formula  space group  case  functional  remark  result
Rh  Fm-3m  randomly placed interstitial N atoms, 12.0 per 100 lattice sites  PBEsol  -  density 12.0 g/cm3; volume change relative to the perfect crystal with the same number of lattice sites (uncertainty at least 0.5 percentage points) 7.4 %
gas-phase dissociative electron attachment e⁻ + AuCl(CNMe) → Au(CNMe)⁻ (as loosely held pieces) + Cl  -  CNMe: methyl isocyanide  PBE0-D3(BJ)//ωB97X-D3(BJ)  not checked against measurements  thermochemical onset at 0 K 3.24 eV
amorphous indium gallium zinc oxide with an atomic ratio of In:Ga:Zn = 10:1:1  -  O atom (bonded to 4 In; 3.25 Å from the defect) at interstitial H (charge +1; as a hydroxyl; nearest metals In at 2.6 Å, In at 2.6 Å, In at 3.0 Å, In at 3.1 Å and In at 3.2 Å)  LAK on r²SCAN geometries  such values missed their lab check; a learned potential made the glass; includes a lasting rearrangement of the glass  C_Q(¹⁷O) 3.16 MHz
bare Cu(111) vs. a-SiO2 (4.1 OH/nm²)  -  initial uptake of HfCl4 after the inhibitor acetylacetone (enol) (100 Pa; a layer with a one-molecule gap in each cell wherever it stays), precursor pressure of 10 Pa  transition-state theory on optB88-vdW//r²SCAN+rVV10 (no better than guessing on published processes)  r2SCAN+rVV10 missed its lab check on sticking probabilities; first steps on ideal surfaces, not a film's selectivity; one patch of a glass that a learned potential made; the limits are for a further step that takes 1 s or no time; the slab has a lower form; this approach missed its lab check on selectivity; uptake on Cu(111) may be too high  lower limit of the common logarithm of the Cu(111)-to-SiO2 uptake-rate ratio at 150 °C -8.1; lower limit of the common logarithm of the Cu(111)-to-SiO2 uptake-rate ratio at 250 °C -9.6; lower limit of the common logarithm of the Cu(111)-to-SiO2 uptake-rate ratio at 350 °C -10.5; upper limit of the common logarithm of the uptake rate on Cu(111) divided by that on SiO2, 150 °C 0.0; upper limit of the common logarithm of the uptake rate on Cu(111) divided by that on SiO2, 250 °C 0.0; upper limit of the common logarithm of the uptake rate on Cu(111) divided by that on SiO2, 350 °C 0.0
surface-bound Ru(CH2C(CH)CH2)(CO)3 on ruthenium (0001)  -  -  rev-vdW-DF2  this method missed its lab check; a ligand is bound by another atom than usual  formation energy ΔE_f with respect to solid ruthenium and gaseous CH4, H2O and H2 6.57 eV
freestanding (111)-oriented ZrO2 thin film 2 cation layers thick, cut from the ferroelectric orthorhombic Pca2_1 phase  -  polar axis [001], H2O-covered surfaces (4 H2O/46 Å² each)  one-shot HSE06 on r²SCAN+rVV10 orbitals and geometries  not checked against measurements; includes the effect of the field from its faces' net charge  surface excess energy per unit area relative to the parent crystal and gaseous H2O at 0 K, averaged over both sides -0.186 J/m2; formation energy relative to monoclinic P21/c bulk and gas-phase H2O at 0 K -70.5 meV per cation
gaseous BCl3(NH3)  -  name: amminetrichloroboron  ωB97M-V//ωB97X-D3(BJ)  -  change in cation energy upon geometry optimization from the neutral structure -0.48 eV
InGaZnO4 in the amorphous state  -  O atom (neighbours Ga at 1.85 Å (which has 4 O), In at 2.12 Å (5 O), In at 2.15 Å (5 O); 3.63 Å from the defect) at an O vacancy holding two H (charge 0; as two H on metals; the missing O was bonded to 3 In and 1 Ga; nearest metals Ga at 1.7 Å, In at 2.1 Å, In at 2.3 Å, In at 2.6 Å and Zn at 3.4 Å)  r²SCAN ΔSCF  not checked against measurements; a learned potential made the glass  O 1s BE shift vs. mean O BE of the defect-free film -0.13 eV
Al(C2H5)F2(ads) on Al3Ti(110) with Al termination  -  -  optB88-vdW//rev-vdW-DF2  the same calculation in rev-vdW-DF2 missed its lab check  E_ads (negative if bound) -1.95 eV; formation energy ΔE_f with respect to solid aluminum and gaseous CH4, HF and H2 -3.50 eV
amorphous indium gallium zinc oxide with an atomic ratio of In:Ga:Zn = 1:2:1  -  O atom (bonded to 1 In and 2 Ga; 2.78 Å from the defect) at interstitial H (charge -1; as H on metal; nearest metals Ga at 1.6 Å, Ga at 2.4 Å, Ga at 2.7 Å, Ga at 2.8 Å and Zn at 3.4 Å)  r²SCAN  such values missed their lab check; a learned potential made the glass; usually not the lowest form at this charge  C_Q(¹⁷O) 6.01 MHz; quadrupolar asymmetry parameter η_Q 0.35
amorphous In-Zn oxide (In:Zn = 1:3)  -  O atom (bonded to 2 In and 2 Zn at 1.96 to 2.19 Å), defect-free, quenched sample 3  r²SCAN  such values missed their lab check; a learned potential made the glass  C_Q(¹⁷O) -1.95 MHz; quadrupolar asymmetry parameter η_Q 0.47
5-atom In cluster on α-cristobalite SiO2(101) at 4.9 F nm⁻²  -  putative global minimum, unreacted with the surface  rev-vdW-DF2  the same calculation in r2SCAN+rVV10 missed its lab check; rests on an intact structure that is metastable against reacting with the surface  fragmentation energy, N → 3 + 2 atoms, both fragments adsorbed 2.19 eV
monoclinic HfO2  -  interstitial Ta atom (Ta_i), total spin moment of 1 μB in the +4 charge state and 0 μB in the +3 charge state  DD-r²SCAN  the spin is unsure; an unsure charge correction; such values missed their lab check  vertical emission energy for radiative electron capture at charge state +4 2.18 eV; vertical optical transition energy for electron ionization at q = +3 3.79 eV
gas-phase dissociation i-C3F7OCH3 → CH3OCFCF3 + CF3  -  parent molecule: heptafluoroisopropyl methyl ether  ωB97M-V//ωB97X-D3(BJ)  not checked against measurements  bond dissociation energy (BDE) at 0 K 3.83 eV
isolated neutral B–V atom pair  -  lowest state found, head-on (180° c.m. scattering), c.m. energies  scalar-relativistic MP2  not checked against measurements; less sure, as one determinant describes the pair poorly  r_min at 30 eV 0.902 Å
Mg in place of one Ir atom 3.8 Å below the Ir(100) surface  -  -  rev-vdW-DF2  the real surface reconstructs, unlike this one  height of the magnesium atom over the uppermost atoms of the pristine surface -3.77 Å; Δr(Mg) relative to the lattice site 0.01 Å; Mg–Ir NN distance 2.74 Å; Bader net atomic charge Q(Mg) 1.55 e; maximum host-atom displacement 0.03 Å